Simulation summary

compound & space group & case & method & remark & result \\
\hline
In at the Mo(110)/TiN(111) coincidence interface with Ti-terminated TiN & - & areal solute density 1/0.98 nm⁻², commensurate 14:13 surface cells, θ = 0.8°, ε(TiN) = 0.2%, -2.7% & DFT (PBEsol) & not checked against measurements; an idealized interface, with no sites tried inside the TiN & impurity segregation energy from substitutional solution in bulk molybdenum, energetically most favourable site (negative if bound) -0.61 eV \\
amorphous Ga-Zn oxide (Ga:Zn = 1:1) & - & Zn atom (bonded to 4 O; 3.80 Å from the defect) at an O vacancy holding two H (charge 0; as two H on metals; the missing O was bonded to 1 Ga and 2 Zn; nearest metals Ga at 1.8 Å, Zn at 2.0 Å, Zn at 2.1 Å, Zn at 2.8 Å and Zn at 3.7 Å) & LAK on r2SCAN geometries & such values missed their lab check; a learned potential made the glass & QCC C_Q for Zn-67 -30.8 MHz \\
C interstitial near the amorphous Al₂O₃/amorphous InGaZn₄O₇ interface & - & 1.3 Å into the amorphous Al2O3 from interface 2, bonded to 2 O + 1 Zn at charge +2, bonded to 1 Al + 1 In + 2 O at charge 0 & HISS & one site in one model; one charge is only metastable; includes a wider rearrangement of the stack; not converged with the cell's size; its depth differs with its charge; the same calculation in HSE06 missed its lab check & thermodynamic transition level ε(+2/+1) relative to the valence band maximum of amorphous InGaZn₄O₇ 3.60 eV \\
H-terminated Si(100)-(2×1) with one H per dimer atom & - & reaction Si-H* + FeCp2 → Si-Fe(C5H5)* + CpH (ligand exchange on a hydrogen-ended surface), 1.18 nm² slab cell & rev-vdW-DF2//r2SCAN+rVV10 & not checked against measurements & precursor-state adsorption energy before reaction (negative = bound) -0.50 eV; E_rxn with the gaseous product still adsorbed, relative to the separated reactants 1.34 eV \\
hydroxylated anatase TiO₂(001) with 4.7 terminal OH/nm² & - & reaction O-H* + SiH2Cl2 → O-SiH2Cl* + HCl (first ligand exchange), 1.28 nm² slab cell & rev-vdW-DF2//r2SCAN+rVV10 & r2SCAN+rVV10 missed its lab check on barriers; other bonds change too; the saddle covers only part of the step & transition state energy with respect to the isolated reactants 0.09 eV; overall barrier height, largest energy difference between any state and a later, higher one, counting desorption 0.58 eV \\
4H-silicon carbide & P6₃mc, no. 186 & complex of a Cl atom occupying a C lattice site and a N atom occupying a C lattice site (Cl_C–N_C), 4H polytype, charge +1, spin 1/2, on the hexagonal site of C and the hexagonal site of C, about C1 symmetry, nucleus: N with 3 Si at 1.75 to 1.78 Å, part of the defect, 5.06 Å from the atom with the most spin & r2SCAN on HSE06 geometries & - & CQ(¹⁴N) -2.07 MHz; spin density integrated over the atom's Voronoi cell 0.002 electrons \\
Ru(0001) (clean) & - & band of the rock of CH3 bonded to N (the 2nd highest in wavenumber of 3 such; one mode per cell) at the reacting site before the step NMe2* → NMe* + CH3* (earlier: NMe2 is adsorbed alone), lateral cell size 1.0 nm² & r2SCAN+rVV10 & not checked against measurements & integrated IR absorption intensity per cell, polarised along the surface normal 0.0 km/mol \\
surface reaction HCOOH_ads → COOH_ads + H_ads on Rh(111) with 3.0 × 10¹⁴ cm⁻² of preadsorbed PF₃ & - & simulation cell of 1.01 nm² in the surface plane & harmonic transition-state theory on r2SCAN+rVV10//rev-vdW-DF2 & the same calculation in rev-vdW-DF2 missed its lab check on clean surfaces' barriers; the slab's lower magnetic state isn't used & log10(k1/s⁻¹), forward step, T = 200 °C 9.0; log10(k1/s⁻¹), forward step, T = 300 °C 9.7; log10(k1/s⁻¹), forward step, T = 400 °C 10.1; log10 of the site-normalized backward rate constant in s⁻¹ at unit coverages, 300 °C 2.9 \\
amorphous In-Ga-Zn oxide (In:Ga:Zn = 2:1:3) & - & Zn atom (bonded to 5 O; 3.37 Å from the defect) at an O vacancy holding one H (charge +1; as H on metal; the missing O was bonded to 1 In, 1 Ga and 2 Zn; nearest metals Zn at 1.8 Å, Zn at 1.9 Å, In at 2.2 Å, Ga at 2.3 Å and Zn at 3.4 Å) & LAK on r2SCAN geometries & such values missed their lab check; a learned potential made the glass & QCC C_Q for Zn-67 -20.4 MHz \\
amorphous 10:1:1 indium-gallium-zinc oxide & - & O atom (bonded to 2 In and 1 Zn; 2.65 Å from the defect) at interstitial H (charge -1; as H on metal; nearest metals In at 1.9 Å, In at 2.0 Å, Zn at 2.5 Å, In at 3.0 Å and In at 3.6 Å) & HSE06 on r2SCAN geometries & such values missed their lab check; a learned potential made the glass; usually not the lowest form at this charge & ¹⁷O quadrupole coupling C_Q (eQV_zz/h) -5.49 MHz \\
cyclo[CH₂CH₂CH₂CH₂CH₂CH₂CHCH]* → cyclo[CH₂CH₂CH₂CHCH₂CH₂CHCH]* + H* on Al/Cu-terminated θ-CuAl₂(101) & - & - & optB88-vdW//rev-vdW-DF2 & the same calculation in rev-vdW-DF2 missed its lab check & reaction barrier measured from the adsorbed reactant 1.63 eV; TS energy vs. gas-phase reactant 0.85 eV \\
gaseous BCl2(OSiMe3) & - & name: dichloro(trimethylsiloxy)borane & G0W0@ωB97X-D3(BJ)//ωB97X-D3(BJ) & - & binding energy of occupied level 13, counted from the highest, with levels of like energy grouped 15.7 eV; binding energy of occupied level 14, counted from the highest, with levels of like energy grouped 16.3 eV; binding energy of occupied level 15, counted from the highest, with levels of like energy grouped 19.1 eV \\
gold at the coincidence-lattice interface between Ru(0001) and the O-terminated (0001) face of α-quartz SiO₂ & - & substituting for Ru 0.7 Å from the interface plane, one solute atom per 0.82 nm², matched at 13:4 surface cells, rotated by 13.9°, SiO₂ strained by -0.9% and -0.9% & DFT (r2SCAN) & not checked against measurements; an idealized interface, with no sites tried inside the SiO2 & segregation energy relative to a substitutional site in bulk Ru (negative = favorable segregation) -0.67 eV \\
HZO & Pc, no. 7 & complex of a Si atom occupying a Hf lattice site and a vacant O site (Si_Hf–Va_O), 2Hf+1Zr-coordinated O site (mean 2.11 Å), net spin polarization 0 μB in the +2 charge state and 1 μB in the +1 charge state & DD-r2SCAN & one charge is never the lowest (negative U); the host also self-traps holes; such barriers missed their lab check, and real ones can be far lower & Marcus barrier height for hole trapping at the defect with charge +1 2.11 eV \\
hydroxylated h-La₂O₃(0001) slab carrying 10.0 OH groups per nm² & - & band of the bend of OH bonded to two La (mixed with the bend of OH bonded to three La; the 2nd highest in wavenumber of 3 such; one mode per cell) at the reacting site before the step O-H* + MoO2Cl2 → O-MoO2Cl* + HCl, lateral cell size 1.2 nm² & rev-vdW-DF2 & such values missed their lab check in r2SCAN+rVV10; one of several forms of this termination & harmonic wavenumber 628 cm⁻¹ \\
tetragonal Ru₂Al₃ & I4/mmm, no. 139 & Ar bound to the Ru vacancy, Ar coordinated by 9 Al and 5 Ru & DFT (r2SCAN) & - & QTAIM atomic charge q(Ar) -0.37 e; QTAIM atomic basin volume of Ar 16.4 Å^3 \\